{"formula": "Ag7Zn2Ga2", "sg": "Imm2", "case": "(010) surface, 17.6 Å film", "xc": "r²SCAN", "calculated band gap [eV]": 0.0}
{"formula": "2H-VSe2", "sg": "P63/mmc", "xc": "HSE06+D3(BJ)", "largest spin moment on one atom [μB]": 1.355}
{"formula": "Pb2Cd2S3Te", "sg": "P1", "case": "neutral F interstitial, 32-atom cell", "xc": "r²SCAN", "largest shift of a host atom [Å]": 0.436}
{"formula": "Sc6In2O", "sg": "Fm-3m", "case": "Si substituting for In, 1 in 8", "xc": "r²SCAN", "lattice constant a [Å]": 8.931, "mean distance from the doped site to its 12 nearest neighbours [Å]": 3.074, "change in volume per atom [%]": -1.479}
{"formula": "Fe3Ge2", "sg": "R-3m", "case": "(10-11) face, film thickness 12.5 Å", "xc": "r²SCAN", "calculated band gap [eV]": 0.0}
{"formula": "Nb4C5", "sg": "I4/m", "xc": "LAK", "calculated band gap [eV]": 0.0}
{"formula": "Rh3Ni", "sg": "Pmmm", "xc": "HSE", "density of states within about 0.2 eV of the Fermi level [states/eV per atom]": 0.981, "mean Fermi velocity [10⁵ m/s]": 4.228}
{"formula": "Ta2CoAl3", "sg": "P63/mmc", "case": "(10-10) surface, 8.8 Å film", "xc": "r²SCAN", "surface energy [J/m²]": 2.2}